Simulation summary

r2SCAN+rVV10 predicts that the initially clean α-Al2O3(0001) surface after adsorption of 0.7 HCl molecules per nm² (cell area 1.37 nm²) (remark: from a provisional projection) has a mean Cl-Al ICOHP (added Cl bonded to 1 Al) of -7.50 eV and a mean Cl-Al bond order ICOBI (added Cl bonded to 1 Al) of 0.87.